{"formula": "Sc4ZrCd5", "sg": "No. 123", "xc": "DFT (r2SCAN)", "energy of formation [eV/atom]": -0.29}
{"formula": "Hf2Co2Zn", "sg": "Immm", "xc": "DFT (r2SCAN)", "energy of formation [eV/atom]": -0.30}
{"formula": "ScPbSe3", "sg": "No. 36", "xc": "MS-B86bl", "remark": "doubtful: it includes the strain energy of another functional's geometry", "energy of formation [eV/atom]": -0.91}
{"formula": "Pb2HgSeTe2", "sg": "No. 139", "xc": "AM05", "remark": "doubtful: it includes the strain energy of another functional's geometry", "energy of formation [eV/atom]": -0.24}
{"formula": "AgSn", "sg": "P6/mmm", "xc": "MACE-MPA-0 (machine-learned potential)", "energy of formation [eV/atom]": 0.09}
{"formula": "FePd9Zn2", "sg": "No. 123", "xc": "DFT-PBEsol", "energy of formation [eV/atom]": -0.24}
{"formula": "Sc3Cu2Li", "sg": "No. 123", "xc": "r2SCAN+SOC", "energy of formation [eV/atom]": -0.13}
{"formula": "Rh4NiPt5", "sg": "No. 156", "xc": "hybrid DFT (HSE06)", "remark": "doubtful: it includes the strain energy of another functional's geometry", "energy of formation [eV/atom]": -0.10}
{"formula": "Cr5Co", "sg": "No. 65", "xc": "DFT (r2SCAN)", "remark": "not the ground state; doubtful: it includes the strain energy of another functional's geometry", "energy of formation [eV/atom]": 0.28}
{"formula": "CrPt6Sb", "sg": "No. 123", "xc": "optPBE-vdW", "remark": "doubtful: it includes the strain energy of another functional's geometry", "energy of formation [eV/atom]": -0.14}
{"formula": "Nb2CoIrNi8", "sg": "P-4m2", "xc": "DFT (r2SCAN)", "energy of formation [eV/atom]": -0.23}
{"formula": "Sr2PtZn", "sg": "R3m", "xc": "DFT-PBEsol", "energy of formation [eV/atom]": -0.56}
{"formula": "Cr2Fe", "sg": "No. 164", "xc": "RPA@PBEsol", "remark": "doubtful: it includes the strain energy of another functional's geometry", "energy of formation [eV/atom]": 0.14}
{"formula": "CuAlOTe", "sg": "P4/nmm", "xc": "hybrid DFT (HSE06)", "remark": "doubtful: it includes the strain energy of another functional's geometry", "energy of formation [eV/atom]": -1.08}
{"formula": "CaAg2Se2", "sg": "No. 164", "xc": "PET-OMAD-S (machine-learned potential)", "energy of formation [eV/atom]": -0.83}
{"formula": "ordered BaHf0.5Zr0.5Sb2", "sg": "No. 10", "xc": "DFT (r2SCAN)", "energy of formation [eV/atom]": -0.96}